DFT results

Crystal & System & Functional & Remark & Result \\
\hline
Mo3Si(110)-Si surface carrying an atomic C adlayer & surface cell area 1.35 nm² & optB88-vdW//rev-vdW-DF2 & not checked against measurements; lies above a mixture of thinner and denser layers in rev-vdW-DF2 & average formation energy per adsorbate with respect to CH4 and H2 gases, 3.0 adsorbates/nm² 2.43 eV \\
an adlayer of NH2 on Mo/N-terminated β-Mo2N(001) & 1.08 nm² cell & rev-vdW-DF2 & not checked against measurements & average formation energy per adsorbate with respect to NH3 and H2 gases, 0.9 adsorbates/nm² -1.06 eV; average formation energy per adsorbate with respect to NH3 and H2 gases, 3.7 adsorbates/nm² -1.08 eV; average formation energy per adsorbate with respect to NH3 and H2 gases, 5.6 adsorbates/nm² -1.07 eV; average formation energy per adsorbate with respect to NH3 and H2 gases, 6.5 adsorbates/nm² -1.03 eV; average formation energy per adsorbate with respect to NH3 and H2 gases, 7.4 adsorbates/nm² -1.01 eV; average formation energy per adsorbate with respect to NH3 and H2 gases, 9.3 adsorbates/nm² -0.89 eV \\
adlayer of NiCp on Ni(111) & surface cell area 1.32 nm² & r2SCAN+rVV10//rev-vdW-DF2 & not checked against measurements; lies above a mixture of thinner and denser layers in rev-vdW-DF2; its magnetic state may differ from rev-vdW-DF2's & mean energy of formation per adsorbate from Ni(s), CH4(g) and H2(g) at 2.3 per nm² 5.78 eV \\
atomic Ir adlayer on Al/Ir-terminated IrAl(110) & surface cell area 1.02 nm² & rev-vdW-DF2 & not checked against measurements & mean formation energy per adsorbate at 1.0 per nm², against Ir(s) 1.71 eV; mean formation energy per adsorbate at 15.6 per nm², against Ir(s) 0.35 eV \\
adsorbed Pt atoms on the Si-terminated PtSi(011) facet (b < a < c setting) & surface cell area 1.58 nm² & optB88-vdW//rev-vdW-DF2 & not checked against measurements; the surface itself rearranges; at best metastable in rev-vdW-DF2; may be far too high, as forms that rebuild the surface were set aside & mean formation energy per adsorbate at 12.7 per nm², against Pt(s) -0.12 eV \\
layer of atomically adsorbed H on the (010) facet of ScSi terminated by scandium and silicon (indexed with c < a < b) & surface cell area 1.16 nm² & rev-vdW-DF2 & not checked against measurements & mean formation energy per adsorbate at 0.9 per nm², against H2(g) -0.38 eV; mean formation energy per adsorbate at 2.6 per nm², against H2(g) -0.38 eV; mean formation energy per adsorbate at 5.2 per nm², against H2(g) -0.25 eV; mean formation energy per adsorbate at 6.9 per nm², against H2(g) -0.19 eV; mean formation energy per adsorbate at 9.5 per nm², against H2(g) -0.15 eV; mean formation energy per adsorbate at 12.0 per nm², against H2(g) -0.13 eV \\
an adlayer of SiCl on W(110) & 1.14 nm² cell & r2SCAN+rVV10//rev-vdW-DF2 & a forced packing, past saturation & average formation energy ΔE_form per adsorbed species at 12.3 adsorbates/nm², with gaseous SiH4, HCl and H2 as references -1.68 eV; average formation energy ΔE_form per adsorbed species at 14.1 adsorbates/nm², with gaseous SiH4, HCl and H2 as references -0.90 eV \\
adsorbed CH3C on the (111) surface of platinum & surface cell area 1.29 nm² & rev-vdW-DF2 & - & average formation energy per adsorbate with respect to CH4 and H2 gases, 9.3 adsorbates/nm² 1.74 eV; average formation energy per adsorbate with respect to CH4 and H2 gases, 10.1 adsorbates/nm² 1.89 eV; average formation energy per adsorbate with respect to CH4 and H2 gases, 10.9 adsorbates/nm² 2.04 eV \\